DFT results

According to r2SCAN+rVV10, Rb2CuTaSe4 (No. 70) has a ρ_calc of 5.03 g/cm³, a decomposition energy (negative if stable) of 8 meV per atom and a cohesive energy Ec of 4.22 eV/atom.